DFT results

Crystal, Symmetry, Functional, Mean atomic volume [Å^3/atom]
AgCu2Se2, C2/c, DFT-r2SCAN, 20
K2Zn2O3, P2_1/c, DFT-r2SCAN, 15